Relaxed structures from a DFT study of these cases:
- an O vacancy with added 2 H near the interface of HfO2 on Ge(001)
- an O vacancy near the interface of HfO2 on Ge(001)

They can include metastable forms and reference structures, such as a clean host or a free molecule. Learned potentials proposed many of the starting structures, and made any amorphous part.

A periodic cell (Ge88H6Hf37O85, charge +1, net moment 1 μB), relaxed in r2SCAN:
216
Lattice="11.3521 0 0 0 11.3521 0 -0.0988 -0.4446 27.7928" pbc="T T T"
Ge 0.293 2.438 0.476
Ge 8.109 5.51 0.55
Ge 5.826 7.941 0.524
Ge 11.072 8.743 0.455
Ge 2.614 0.069 0.604
Ge 5.08 3.215 0.635
Ge 3.26 4.974 0.629
Ge 8.764 11.26 0.703
Ge 9.793 7.004 1.68
Ge 7.051 9.768 1.722
Ge 4.173 1.369 1.927
Ge 1.423 4.073 1.932
Ge 4.156 6.867 1.93
Ge 6.89 4.065 2.038
Ge 1.279 9.884 1.96
Ge 10.056 1.376 2.079
Ge 11.259 5.584 3.15
Ge 8.456 8.394 3.244
Ge 5.631 11.209 3.187
Ge 2.745 8.394 3.256
Ge 2.745 2.659 3.436
Ge 8.459 2.727 3.355
Ge 5.597 5.577 3.45
Ge 11.333 11.232 3.508
Ge 7.039 1.235 4.687
Ge 9.887 4.205 4.7
Ge 1.327 6.951 4.652
Ge 7.057 7.027 4.75
Ge 4.21 9.819 4.665
Ge 4.176 4.113 4.792
Ge 9.836 9.774 4.76
Ge 1.388 1.291 4.887
Ge 5.644 2.681 6.125
Ge 2.744 5.561 6.12
Ge 8.48 5.608 6.144
Ge 5.621 8.432 6.133
Ge 11.294 8.352 6.117
Ge 8.431 11.216 6.146
Ge 11.284 2.763 6.164
Ge 2.837 11.204 6.187
Ge 9.856 1.307 7.538
Ge 7.061 4.14 7.516
Ge 4.18 6.987 7.51
Ge 1.369 9.77 7.529
Ge 4.246 1.295 7.587
Ge 1.37 4.163 7.579
Ge 9.9 6.98 7.6
Ge 7.034 9.827 7.587
Ge 5.611 5.56 8.903
Ge 11.293 11.208 8.91
Ge 5.631 -0.119 9.011
Ge 2.818 2.744 8.97
Ge 8.486 2.761 8.955
Ge 11.315 5.549 9.007
Ge 2.771 8.366 8.956
Ge 8.497 8.442 8.99
Ge 1.362 1.277 10.291
Ge 7.072 1.344 10.346
Ge 7.043 6.981 10.298
Ge 9.935 4.112 10.428
Ge 4.221 4.195 10.404
Ge 1.358 6.986 10.414
Ge 4.178 9.779 10.366
Ge 9.931 9.846 10.449
Ge 2.709 -0.151 11.72
Ge 8.498 5.632 11.714
Ge 5.617 8.355 11.732
Ge 8.538 0.029 11.785
Ge 0.024 2.614 11.816
Ge 5.674 2.755 11.763
Ge 2.76 5.585 11.841
Ge 0.009 8.403 11.895
Ge 4.152 1.302 13.018
Ge 7.064 9.894 12.997
Ge 7.233 4.097 13.12
Ge 1.353 4.132 13.232
Ge 4.188 7.001 13.244
Ge 9.906 6.96 13.279
Ge 9.951 1.285 13.398
Ge 1.363 9.887 13.355
Ge 5.538 -0.159 14.338
Ge 5.92 5.702 14.32
Ge 2.758 2.597 14.505
Ge 9.097 3.285 14.545
Ge 10.834 5.058 14.483
Ge 8.293 8.423 14.479
Ge 3.162 8.786 14.609
O 6.852 7.26 14.69
Ge 10.787 10.69 14.763
O 4.403 10.053 15.189
H 6.296 0.597 15.446
H 1.926 1.698 15.457
O 4.112 3.288 15.534
H 4.744 2.588 15.771
H 11.272 5.31 15.915
O 5.956 5.308 16.062
O 3.14 5.641 16.248
O 2.703 8.466 16.249
O 8.108 8.849 16.212
O 8.695 3.073 16.252
O 10.906 10.78 16.505
O 8.571 5.983 16.685
Hf 6.743 7.205 16.838
O 0.193 7.819 16.928
O 5.067 8.065 17.242
O 4.42 0.76 17.396
O 5.877 3.046 17.395
Hf 1.988 6.833 17.384
O 2.241 10.709 17.397
Hf 7.599 4.246 17.474
Hf 4.226 4.517 17.455
Hf 4.24 9.864 17.453
O 8.308 0.561 17.552
O 2.519 3.218 17.833
O 6.242 10.427 17.763
O 0.42 5.592 17.931
Hf 6.371 1.172 18.046
Hf 0.539 9.599 17.96
Hf 2.572 1.193 18.141
Hf 9.988 6.783 18.123
Hf 8.326 9.915 18.116
O 5.965 5.63 18.399
O 7.731 7.79 18.54
O 10.011 8.806 18.538
O 0.547 1.381 18.684
Hf 9.786 1.592 18.674
O 3.02 5.615 18.785
O 10.505 3.578 18.93
O 1.992 8.264 18.861
O 8.029 2.732 18.97
O 8.451 5.288 18.99
Hf 1.085 4.065 19.108
O 9.814 -0.279 19.416
O 4.084 9.9 19.509
O 0.99 10.347 19.843
O 5.799 0.926 19.921
O 4.341 3.688 19.945
Hf 6.905 6.524 19.94
O 2.96 1.059 20.045
O 7.577 10.15 20.016
O 10.327 6.504 20.075
Hf 9.173 4.076 20.489
O 5.975 8.182 20.564
Hf 2.469 9.127 20.705
Hf 5.684 10.267 20.733
Hf 0.822 0.832 20.831
O 10.053 1.869 20.794
O 1.262 2.836 20.802
O 1.384 5.312 20.778
Hf 3.471 5.406 20.79
Hf 4.539 2.087 21.069
Hf 9.172 10.341 21.225
O 3.372 7.34 21.289
O 7.969 5.554 21.352
O 5.438 5.787 21.468
O 10.531 4.49 21.908
Hf 10.89 6.721 21.947
O 0.851 8.356 21.992
O 9.383 8.495 21.954
O 8.094 3.148 22.058
O 4.12 9.575 22.058
O 1.941 10.896 22.096
O 10.812 -0.218 22.199
O 8.206 0.27 22.443
O 5.37 0.359 22.35
Hf 5.116 7.749 22.399
Hf 1.056 3.976 22.51
O 3.095 4.446 22.546
O 3.226 1.809 22.579
O 5.386 3.183 22.677
Hf 6.803 4.604 22.737
O 6.731 9.313 22.735
Hf 9.529 1.887 22.821
O 0.265 2.085 23.229
Hf 3.558 -0.081 23.394
O 0.836 5.869 23.423
O 6.724 6.775 23.4
Hf 0.597 9.821 23.382
O 9.537 6.456 23.492
Hf 8.317 8.159 23.753
Hf 6.691 -0.21 23.929
Hf 3.793 3.272 24.055
O 4.545 7.508 24.331
O 2.412 9.756 24.274
O 9.448 3.375 24.443
O 10.328 9.025 24.412
O 1.749 3.687 24.583
O 9.423 0.908 24.661
O 7.261 4.673 24.688
O 4.936 10.472 24.714
O 6.857 1.569 24.936
O 7.982 9.888 24.948
O 0.33 -0.182 25.046
O 2.96 1.393 24.967
O 4.707 4.778 24.997
Hf 0.983 1.744 25.148
Hf 9.246 5.368 25.143
Hf 5.986 6.308 25.331
Hf 1.416 5.718 25.397
O 8.068 7.031 25.549
Hf 3.594 8.824 25.622
Hf 9.79 10.544 25.623
Hf 8.439 2.278 25.827
O 2.155 7.482 25.831
O 10.965 5.675 26.092
O 10.968 2.338 26.625
O 5.189 7.829 26.681
O 2.45 4.791 26.879
H 0.29 7.936 26.934
O 8.568 0.491 27.035
H 5.468 2.369 27.026
O 8.561 4.101 26.956
O 3.291 9.976 27.228
O 1.445 0.856 27.578
O 6.629 6.031 27.621
O 9.877 9.69 27.606

A periodic cell (Ge88H6Hf37O85, charge +1, net moment 1 μB), relaxed in r2SCAN:
216
Lattice="11.3521 0 0 0 11.3521 0 -0.0988 -0.4446 27.7928" pbc="T T T"
Ge 11.097 8.771 0.448
Ge 0.323 2.46 0.457
Ge 8.144 5.519 0.541
Ge 5.865 7.956 0.515
Ge 2.647 0.091 0.582
Ge 5.126 3.24 0.638
Ge 3.299 4.985 0.627
Ge 8.78 11.284 0.708
Ge 9.823 7.027 1.664
Ge 7.076 9.791 1.718
Ge 4.204 1.392 1.91
Ge 1.45 4.098 1.918
Ge 4.182 6.899 1.912
Ge 1.308 9.922 1.944
Ge 6.926 4.098 2.042
Ge 10.087 1.411 2.062
Ge 11.294 5.62 3.135
Ge 2.778 8.435 3.235
Ge 8.491 8.423 3.229
Ge 5.663 11.241 3.176
Ge 8.5 2.764 3.346
Ge 2.778 2.69 3.417
Ge 5.628 5.619 3.436
Ge 0.022 11.28 3.492
Ge 1.36 6.998 4.629
Ge 7.075 1.275 4.667
Ge 9.922 4.25 4.688
Ge 7.085 7.067 4.739
Ge 9.875 9.822 4.725
Ge 4.241 9.859 4.652
Ge 4.205 4.151 4.766
Ge 1.427 1.339 4.883
Ge 8.481 -0.089 6.114
Ge 5.679 2.73 6.096
Ge 2.78 5.608 6.087
Ge 8.513 5.653 6.132
Ge -0.022 8.413 6.085
Ge 5.655 8.481 6.121
Ge 2.882 -0.1 6.178
Ge 11.324 2.824 6.156
Ge 9.893 1.361 7.513
Ge 7.085 4.186 7.496
Ge 4.207 7.028 7.485
Ge 1.401 9.825 7.509
Ge 4.301 1.35 7.571
Ge 1.406 4.24 7.565
Ge 9.932 7.056 7.563
Ge 7.09 9.883 7.55
Ge -0.02 -0.078 8.89
Ge 2.858 2.804 8.932
Ge 8.519 2.813 8.927
Ge 5.642 5.616 8.885
Ge 2.802 8.417 8.926
Ge 5.728 -0.052 8.981
Ge 0.003 5.664 8.976
Ge 8.533 8.504 8.969
Ge 1.403 1.352 10.258
Ge 9.952 4.225 10.345
Ge 7.072 7.048 10.276
Ge 4.264 9.826 10.272
Ge 7.159 1.393 10.371
Ge 4.25 4.245 10.375
Ge 1.377 7.095 10.431
Ge 9.963 9.916 10.431
Ge 2.829 -0.098 11.593
Ge 0.039 2.764 11.704
Ge 5.723 2.814 11.73
Ge 8.522 5.703 11.684
Ge 5.649 8.421 11.707
Ge 8.63 0.071 11.847
Ge 2.774 5.642 11.797
Ge 0.018 8.535 11.935
Ge 4.203 1.351 12.958
Ge 7.082 9.95 13.018
Ge 7.263 4.153 13.087
Ge 1.348 4.22 13.189
Ge 4.189 7.049 13.188
Ge 10.114 1.438 13.349
Ge 9.913 7.027 13.272
Ge 1.485 10.07 13.272
Ge 5.521 -0.124 14.349
Ge 5.858 5.682 14.284
Ge 2.543 2.437 14.352
Ge 9.101 3.342 14.532
Ge 10.836 5.125 14.474
Ge 8.195 8.365 14.467
Ge 3.151 8.818 14.564
Ge 0.696 0.601 14.701
O 6.767 7.247 14.683
O 4.388 10.07 15.185
H 6.254 0.638 15.47
O 3.722 2.952 15.684
H -0.051 5.414 15.888
H 4.178 2.154 16.027
O 5.83 5.258 16.014
H 10.303 9.858 16.06
O 8.612 3.075 16.205
O 2.654 8.449 16.184
O 8.07 8.789 16.2
O 3.022 5.6 16.284
O 8.479 5.953 16.675
Hf 6.644 7.159 16.836
O 10.263 10.422 16.84
O 0.085 7.893 17.036
O 4.969 8.036 17.243
O 4.286 0.717 17.367
O 5.784 3.018 17.415
Hf 1.9 6.894 17.396
Hf 4.148 9.833 17.444
O 2.06 10.649 17.444
Hf 7.513 4.197 17.477
Hf 4.091 4.459 17.457
O 8.21 0.588 17.674
O 6.178 10.4 17.711
O 2.396 3.179 17.944
O 0.35 5.616 17.915
Hf 6.262 1.121 18.022
Hf 8.346 9.886 18.054
Hf 2.445 1.14 18.204
Hf 9.896 6.715 18.177
Hf 0.324 9.629 18.217
O 5.876 5.606 18.369
O 7.624 7.779 18.508
O 0.461 1.261 18.722
Hf 9.732 1.576 18.752
O 2.916 5.59 18.815
O 10.492 3.548 18.938
O 1.901 8.248 18.935
O 9.91 8.622 18.882
O 8.015 2.794 19.009
O 8.362 5.305 18.966
Hf 1.038 4.152 19.159
O 9.878 10.957 19.343
O 4.049 9.881 19.504
O 5.729 0.905 19.903
Hf 6.82 6.501 19.919
O 4.291 3.679 19.971
O 7.567 10.176 19.988
O 0.983 10.344 20.001
O 2.908 1.027 20.088
O 10.27 6.193 20.129
Hf 9.167 4.148 20.48
O 5.939 8.173 20.556
Hf 5.68 10.251 20.718
O 10.039 1.77 20.804
O 1.24 2.857 20.797
Hf 3.441 5.394 20.826
Hf 2.475 9.11 20.751
O 1.337 5.36 20.874
Hf 0.818 0.847 20.951
Hf 4.507 2.071 21.08
Hf 9.194 10.26 21.168
O 7.904 5.558 21.34
O 3.364 7.325 21.324
O 5.402 5.774 21.478
O 9.384 8.432 21.939
O 10.507 4.378 21.986
Hf 10.928 6.651 21.96
O 0.847 8.308 22.023
O 8.089 3.147 22.052
O 4.123 9.564 22.07
O 10.793 -0.299 22.223
O 1.935 10.885 22.183
O 5.363 0.345 22.345
O 8.217 0.219 22.415
Hf 5.12 7.739 22.417
Hf 1.041 3.932 22.547
O 3.202 1.795 22.596
O 3.08 4.434 22.578
O 5.368 3.161 22.68
Hf 6.79 4.578 22.74
O 6.732 9.28 22.721
Hf 9.503 1.867 22.811
O 0.283 1.997 23.189
Hf 3.567 -0.102 23.427
O 6.725 6.747 23.408
Hf 0.592 9.777 23.413
O 0.816 5.825 23.471
O 9.551 6.418 23.481
Hf 8.331 8.127 23.74
Hf 6.708 -0.234 23.899
Hf 3.792 3.252 24.072
O 4.544 7.472 24.342
O 2.42 9.722 24.305
O 9.47 3.344 24.45
O 10.313 8.986 24.429
O 1.729 3.639 24.601
O 9.407 0.887 24.654
O 7.283 4.637 24.689
O 4.957 10.437 24.711
O 6.851 1.555 24.901
O 7.971 9.855 24.939
O 2.972 1.361 24.986
O 4.733 4.75 24.996
O 0.318 -0.223 25.07
Hf 9.269 5.338 25.139
Hf 0.989 1.695 25.153
Hf 6.007 6.286 25.335
Hf 1.418 5.689 25.43
O 8.087 6.997 25.539
Hf 3.609 8.796 25.634
Hf 9.765 10.523 25.619
Hf 8.419 2.269 25.812
O 2.174 7.445 25.87
O 10.969 5.659 26.129
O 10.986 2.333 26.61
O 5.231 7.829 26.671
O 2.492 4.739 26.864
H 0.311 7.97 26.923
O 8.555 0.492 27.029
H 5.515 2.404 27.025
O 8.574 4.087 26.956
O 3.326 9.972 27.23
O 1.48 0.881 27.552
O 6.657 6.034 27.622
O 9.882 9.705 27.61

A periodic cell (Ge88H6Hf37O85), relaxed in r2SCAN:
216
Lattice="11.3521 0 0 0 11.3521 0 -0.0988 -0.4446 27.7928" pbc="T T T"
Ge 0.311 2.395 0.488
Ge 8.131 5.473 0.529
Ge 5.856 7.896 0.516
Ge 11.095 8.684 0.476
Ge 2.608 0.018 0.631
Ge 5.072 3.158 0.626
Ge 3.26 4.92 0.611
Ge 8.806 11.199 0.689
Ge 9.796 6.96 1.694
Ge 7.063 9.733 1.716
Ge 4.167 1.326 1.942
Ge 1.426 4.039 1.938
Ge 4.157 6.824 1.904
Ge 6.893 4.02 2.01
Ge 1.279 9.836 1.986
Ge 10.059 1.336 2.082
Ge 11.253 5.538 3.165
Ge 8.45 8.353 3.25
Ge 5.631 11.164 3.194
Ge 2.749 8.34 3.264
Ge 2.731 2.614 3.447
Ge 8.447 2.682 3.351
Ge 5.59 5.525 3.433
Ge 11.329 11.193 3.518
Ge 7.028 1.197 4.695
Ge 9.87 4.16 4.708
Ge 1.321 6.906 4.664
Ge 7.038 6.98 4.747
Ge 4.205 9.773 4.675
Ge 4.159 4.072 4.792
Ge 9.83 9.739 4.761
Ge 1.372 1.249 4.909
Ge 5.616 2.638 6.131
Ge 2.726 5.511 6.135
Ge 11.28 8.315 6.122
Ge 5.602 8.377 6.146
Ge 11.26 2.722 6.186
Ge 8.457 5.565 6.152
Ge 2.824 11.155 6.205
Ge 8.426 11.177 6.15
Ge 7.014 4.11 7.521
Ge 4.152 6.935 7.533
Ge 4.225 1.255 7.608
Ge 9.821 1.276 7.565
Ge 1.345 4.121 7.604
Ge 9.882 6.949 7.602
Ge 1.354 9.715 7.553
Ge 7.031 9.78 7.577
Ge 5.57 5.513 8.942
Ge 11.283 11.178 8.915
Ge 2.796 2.708 9.002
Ge 8.416 2.733 8.966
Ge 11.279 5.523 9.021
Ge 2.739 8.295 8.996
Ge 8.47 8.396 9.003
Ge 5.63 11.172 8.999
Ge 1.338 1.238 10.315
Ge 7 6.95 10.329
Ge 7.004 1.311 10.369
Ge 9.844 4.12 10.414
Ge 4.193 9.714 10.351
Ge 9.91 9.816 10.442
Ge 4.184 4.158 10.469
Ge 1.337 6.899 10.483
Ge 2.79 -0.179 11.678
Ge 11.294 2.65 11.737
Ge 8.512 0.007 11.764
Ge 5.584 2.667 11.837
Ge 8.419 5.614 11.775
Ge 5.595 8.31 11.793
Ge -0.041 8.357 11.896
Ge 2.71 5.492 11.975
Ge 7.009 9.937 12.996
Ge 3.954 1.344 13.183
Ge 7.154 4.045 13.17
Ge 1.461 9.808 13.215
Ge 9.956 1.288 13.306
Ge 1.326 3.901 13.314
Ge 9.854 6.958 13.306
Ge 4.21 6.933 13.359
Ge 5.466 -0.122 14.35
Ge 10.837 5.03 14.43
Ge 0.524 0.303 14.469
Ge 9.091 3.266 14.526
Ge 5.492 5.196 14.482
Ge 8.208 8.444 14.451
O 6.779 7.402 14.7
Ge 3.185 8.778 14.668
Ge 2.267 2.146 14.872
O 4.379 3.834 15.182
O 4.378 10.073 15.26
H 4.955 3.076 15.362
H 6.283 0.563 15.474
H 11.204 5.315 15.875
O 11.281 11.02 16.137
O 6.043 5.404 16.179
O 8.193 8.985 16.208
O 8.736 3.12 16.282
O 2.61 8.578 16.308
O 3.145 5.854 16.353
H 0.042 0.487 16.7
O 8.578 6.085 16.678
Hf 6.75 7.307 16.73
O 0.013 8.024 17.051
O 5.104 8.197 17.253
O 4.396 0.769 17.425
O 5.815 3.15 17.407
Hf 7.586 4.318 17.403
Hf 1.904 6.989 17.448
O 8.148 0.679 17.526
Hf 4.208 4.672 17.518
Hf 4.201 9.943 17.567
O 2.21 10.733 17.625
O 0.421 1.54 17.945
O 2.547 3.405 17.912
O 0.343 5.716 17.92
Hf 2.485 1.345 17.984
Hf 0.42 9.77 18.017
Hf 6.307 1.302 18.088
Hf 8.216 9.988 18.067
O 6.226 10.477 18.102
Hf 9.907 6.858 18.205
Hf 9.789 1.669 18.549
O 5.8 5.728 18.5
O 7.776 7.874 18.497
O 10.048 10.947 18.525
O 8.354 5.386 18.93
O 2.921 5.754 18.862
O 1.888 8.418 18.936
O 8.035 2.841 18.955
O 10.513 3.588 19.013
Hf 1.071 4.245 19.122
O 10.11 8.705 19.132
O 4.12 9.97 19.61
O 2.815 1.13 19.939
Hf 6.858 6.606 19.9
O 5.812 1.027 19.985
O 4.278 3.754 20
O 0.686 10.487 20.036
O 10.25 6.207 20.121
O 7.956 10.331 20.112
Hf 9.143 4.235 20.434
O 6.051 8.295 20.539
O 10.165 1.325 20.613
O 1.191 2.909 20.713
Hf 2.531 9.201 20.746
Hf 9.893 10.096 20.708
Hf 3.468 5.482 20.839
Hf 5.913 10.345 20.756
O 1.343 5.411 20.857
Hf 0.985 0.927 21.15
Hf 4.447 2.1 21.051
O 7.889 5.604 21.317
O 3.394 7.44 21.289
O 5.409 5.86 21.486
O 10.499 4.382 21.932
Hf 10.934 6.691 21.93
O 9.489 8.472 21.884
O 8.122 3.157 21.956
O 0.861 8.331 21.951
O 4.215 9.638 22.07
O 2.009 10.803 22.153
O 5.366 0.426 22.39
Hf 5.171 7.837 22.41
O 10.83 10.964 22.351
O 8.146 0.366 22.537
O 3.079 1.778 22.5
Hf 1.016 3.976 22.499
O 3.058 4.475 22.56
Hf 9.467 1.757 22.709
O 5.322 3.173 22.666
Hf 6.786 4.581 22.684
O 6.739 9.354 22.719
O 0.336 1.948 23.048
Hf 3.613 -0.107 23.443
O 0.808 5.855 23.443
O 9.548 6.443 23.423
O 6.769 6.821 23.36
Hf 0.634 9.69 23.457
Hf 8.381 8.2 23.649
Hf 6.754 -0.156 23.924
Hf 3.749 3.298 24.049
O 4.582 7.502 24.313
O 2.496 9.677 24.267
O 9.514 3.373 24.4
O 1.659 3.642 24.547
O 10.379 8.915 24.465
O 7.277 4.687 24.604
O 9.676 0.935 24.663
O 4.965 10.482 24.761
O 2.912 1.394 24.928
O 8.064 9.907 24.884
O 7.022 1.562 24.993
O 4.711 4.768 24.958
O 0.436 -0.3 25.099
Hf 0.904 1.676 25.076
Hf 9.258 5.37 25.081
Hf 6.042 6.321 25.281
Hf 1.406 5.683 25.412
O 8.089 7.035 25.491
Hf 9.844 10.5 25.616
Hf 3.638 8.792 25.651
Hf 8.631 2.261 25.839
O 2.197 7.427 25.833
O 10.953 5.673 26.087
O 10.981 2.301 26.629
O 5.241 7.804 26.667
O 2.449 4.693 26.845
O 8.588 4.099 26.91
O 8.672 0.424 27.01
H 5.435 2.301 27.013
H 0.344 7.867 26.976
O 3.287 9.93 27.248
O 1.437 0.798 27.602
O 6.667 6.004 27.593
O 9.909 9.618 27.597

A periodic cell (Ge88H6Hf37O85), relaxed in r2SCAN:
216
Lattice="11.3521 0 0 0 11.3521 0 -0.0988 -0.4446 27.7928" pbc="T T T"
Ge 0.331 2.431 0.481
Ge 8.159 5.492 0.526
Ge 5.882 7.918 0.506
Ge 11.126 8.722 0.471
Ge 2.636 0.065 0.595
Ge 5.125 3.213 0.622
Ge 3.298 4.958 0.617
Ge 8.819 11.223 0.71
Ge 9.837 6.991 1.679
Ge 7.09 9.76 1.718
Ge 4.213 1.37 1.91
Ge 1.464 4.077 1.932
Ge 4.191 6.87 1.907
Ge 6.934 4.065 2.026
Ge 1.311 9.894 1.97
Ge 10.095 1.37 2.077
Ge 11.309 5.595 3.157
Ge 8.504 8.398 3.24
Ge 5.678 11.221 3.183
Ge 8.507 2.738 3.35
Ge 2.797 8.411 3.25
Ge 2.801 2.673 3.43
Ge 5.639 5.587 3.432
Ge 0.03 11.251 3.518
Ge 7.087 1.256 4.687
Ge 9.934 4.221 4.699
Ge 1.377 6.978 4.654
Ge 7.096 7.038 4.737
Ge 4.258 9.84 4.664
Ge 4.221 4.139 4.796
Ge 9.882 9.796 4.756
Ge 1.444 1.318 4.883
Ge 5.7 2.717 6.128
Ge 2.793 5.598 6.133
Ge 8.529 5.638 6.138
Ge -0.003 8.391 6.12
Ge 5.672 8.45 6.125
Ge 8.492 11.249 6.147
Ge -0.002 2.797 6.16
Ge 2.896 11.245 6.188
Ge 9.928 1.351 7.536
Ge 7.112 4.186 7.524
Ge 4.225 7.034 7.528
Ge 1.421 9.826 7.532
Ge 4.307 1.337 7.595
Ge 1.415 4.202 7.593
Ge 9.948 7.021 7.591
Ge 7.095 9.846 7.564
Ge 0.004 -0.09 8.933
Ge 8.573 2.824 8.944
Ge 5.66 5.609 8.923
Ge 5.718 -0.094 8.985
Ge 2.88 2.795 8.98
Ge 0.003 5.61 9.01
Ge 2.828 8.452 8.97
Ge 8.555 8.487 8.99
Ge 1.429 1.342 10.313
Ge 7.194 1.353 10.29
Ge 7.087 7.052 10.311
Ge 4.276 4.242 10.428
Ge 1.395 7.07 10.397
Ge 4.26 9.866 10.381
Ge 9.967 4.206 10.457
Ge 9.975 9.897 10.466
Ge 2.819 -0.057 11.749
Ge 5.806 2.741 11.675
Ge 8.647 0.116 11.827
Ge 0.081 2.721 11.804
Ge 2.82 5.734 11.828
Ge 8.491 5.706 11.769
Ge 5.697 8.447 11.763
Ge 0.039 8.464 11.916
Ge 7.107 10.027 13.033
Ge 4.249 1.455 13.056
Ge 7.216 4.131 13.127
Ge 1.403 4.254 13.209
Ge 4.352 7.052 13.292
Ge 9.898 7.052 13.315
Ge 1.458 9.953 13.3
Ge 10.168 1.321 13.409
Ge 3.437 3.401 14.304
Ge 5.331 5.074 14.327
Ge 5.515 -0.103 14.409
Ge 9.114 3.284 14.501
Ge 10.833 5.109 14.461
Ge 8.203 8.458 14.495
Ge 3.192 8.796 14.623
O 6.764 7.417 14.676
Ge 0.714 0.393 14.82
O 4.353 10.117 15.259
H 6.264 0.568 15.586
H 11.268 5.373 15.889
O 3.476 2.801 16.076
O 5.841 5.23 16.056
H 4.182 2.131 16.16
O 8.636 3.095 16.222
O 11.088 10.796 16.19
O 2.622 8.458 16.256
O 8.16 8.916 16.256
O 3.023 5.591 16.407
O 8.457 5.998 16.65
Hf 6.634 7.164 16.67
H 11.06 0.254 16.761
O -0.035 7.949 17.054
O 5.068 8.173 17.219
Hf 7.47 4.231 17.383
Hf 1.848 6.91 17.423
O 8.091 0.574 17.533
O 4.318 0.706 17.452
O 5.722 3.064 17.469
Hf 4.117 9.893 17.565
O 2.124 10.665 17.601
Hf 4.045 4.481 17.68
O 0.286 1.373 17.918
O 0.261 5.664 17.892
Hf 2.341 1.309 17.974
Hf 0.339 9.689 18.04
Hf 6.266 1.226 18.117
Hf 8.138 9.876 18.107
O 2.268 3.36 18.184
Hf 9.819 6.781 18.184
O 6.147 10.406 18.216
O 5.754 5.644 18.406
O 7.676 7.767 18.472
Hf 9.709 1.562 18.585
O 9.95 10.846 18.62
O 7.937 2.739 18.942
O 8.284 5.291 18.91
O 2.843 5.751 18.923
O 1.826 8.343 18.925
O 10.411 3.477 19.028
O 10.008 8.601 19.135
Hf 0.865 4.299 19.272
O 4.017 9.912 19.602
O 2.708 1.083 19.913
Hf 6.765 6.524 19.861
O 5.73 0.986 20.001
O 4.225 3.729 19.969
O 10.231 6.07 20.094
O 0.626 10.405 20.06
O 7.885 10.25 20.156
Hf 9.041 4.147 20.44
O 5.97 8.219 20.516
O 10.117 1.263 20.649
Hf 2.454 9.139 20.745
Hf 9.83 10.045 20.735
Hf 5.833 10.278 20.711
O 1.123 2.878 20.793
Hf 3.383 5.444 20.886
Hf 4.371 2.065 21.041
O 1.261 5.428 20.978
Hf 0.935 0.881 21.179
O 7.806 5.542 21.294
O 3.325 7.389 21.331
O 5.334 5.803 21.482
O 10.423 4.273 21.923
Hf 10.881 6.626 21.925
O 9.444 8.394 21.877
O 8.043 3.096 21.978
O 0.802 8.263 21.979
O 4.168 9.587 22.053
O 1.959 10.74 22.157
O 5.322 0.376 22.38
Hf 5.128 7.788 22.41
O 10.785 10.901 22.375
O 8.131 0.31 22.544
O 3.024 1.706 22.49
O 5.258 3.127 22.641
Hf 0.934 3.913 22.581
O 2.982 4.396 22.579
Hf 9.431 1.723 22.736
Hf 6.724 4.536 22.699
O 6.695 9.287 22.712
O 0.3 1.88 23.107
Hf 3.578 -0.167 23.426
O 9.484 6.378 23.405
O 6.72 6.755 23.354
O 0.698 5.783 23.504
Hf 0.589 9.633 23.477
Hf 8.335 8.149 23.643
Hf 6.713 -0.203 23.899
Hf 3.713 3.237 24.061
O 4.545 7.453 24.318
O 2.457 9.637 24.275
O 9.483 3.337 24.405
O 10.321 8.868 24.47
O 1.631 3.588 24.605
O 7.253 4.638 24.616
O 9.619 0.898 24.683
O 4.929 10.419 24.746
O 2.916 1.344 24.929
O 4.698 4.713 24.932
O 8.007 9.86 24.884
O 6.976 1.525 24.969
O 0.387 -0.354 25.126
Hf 0.909 1.606 25.136
Hf 9.237 5.33 25.084
Hf 6.014 6.279 25.283
Hf 1.36 5.654 25.451
O 8.054 6.996 25.477
Hf 3.619 8.763 25.648
Hf 9.781 10.462 25.615
Hf 8.57 2.234 25.837
O 2.159 7.403 25.829
O 10.908 5.657 26.137
O 10.962 2.3 26.633
O 5.232 7.786 26.66
O 8.566 4.08 26.913
O 2.471 4.708 26.854
O 8.628 0.418 27.018
H 5.501 2.379 27.005
H 0.376 7.919 26.965
O 3.286 9.932 27.232
O 1.476 0.859 27.55
O 6.68 6.011 27.6
O 9.907 9.634 27.605
